Calculated properties

Crystal  Symmetry  Case  Theory  Result
ordered MgS0.25Se0.75  Pm  uniaxial strain ∥ [001]: -1.2%  DFT-PBEsol  longest distance from Se to its first shell of neighbours 2.582 Å; mean transverse strain 0.442 %
Nb2W2S7Se  Pm  uniaxial strain ∥ [100]: -2.4%  PBE+D3(BJ)  longest distance from Se to its first shell of neighbours 2.572 Å; mean transverse strain 0.425 %
BiTaSe4  Cm  under biaxial strain of +1% in the (100) plane  PBE+D3(BJ)  longest distance from Se to its first shell of neighbours 2.942 Å; strain normal to the (100) plane -0.733 %
W2SSe3  C2/m  +1% biaxial strain in the (100) plane  r2SCAN+D3(BJ)  longest distance from Se to its first shell of neighbours 2.546 Å; strain normal to the (100) plane -0.389 %
orthorhombic SnSe  Pnma  uniaxial strain ∥ [010]: +1.5%  rev-vdW-DF2  longest distance from Se to its first shell of neighbours 2.845 Å; mean transverse strain -0.575 %
CdZnSSe  Pmm2  P = 1.5 GPa  DFT-PBEsol  longest distance from Se to its first shell of neighbours 2.592 Å; change in volume -2.207 %
Fe3Ni3Se8  C2/m  under biaxial strain of -1.5% in the (001) plane  DFT (LDA)  longest distance from Se to its first shell of neighbours 2.459 Å; strain normal to the (001) plane 1.186 %
HfPtSe4  C2/m  under biaxial strain of -1% in the (100) plane  r2SCAN+rVV10  longest distance from Se to its first shell of neighbours 2.661 Å; strain normal to the (100) plane 0.871 %
SbSeS  C2/m  P = 1.5 GPa  PBE+D3(BJ)  longest distance from Se to its first shell of neighbours 2.802 Å; change in volume -4.175 %
Pb3SSe2  C2/m  +2.4% biaxial strain in the (001) plane  DFT-r2SCAN  longest distance from Se to its first shell of neighbours 3.123 Å
Hf2SnSe6  Immm  P = 1 GPa  DFT-PBE  longest distance from Se to its first shell of neighbours 3.084 Å; change in volume -1.471 %
Ca2SeSO6  Pmn21  -  DFT-PBE  longest distance from Se to its first shell of neighbours 1.727 Å
HgZn2Se3  Immm  P = 5 GPa  DFT-PBEsol  longest distance from Se to its first shell of neighbours 2.793 Å; change in volume -5.498 %
InGaSeTe  Cm  -1.5% biaxial strain in the (100) plane  PBE+D3(BJ)  longest distance from Se to its first shell of neighbours 2.640 Å; strain normal to the (100) plane 1.089 %
Pb7Bi4Se13  C2/m  uniaxial strain ∥ [100]: +0.5%  DFT-PBEsol  longest distance from Se to its first shell of neighbours 3.595 Å; mean transverse strain -0.186 %
HfZrSe4  P21/m  -1% uniaxial strain along [100]  DFT-r2SCAN  longest distance from Se to its first shell of neighbours 3.017 Å; mean transverse strain 0.297 %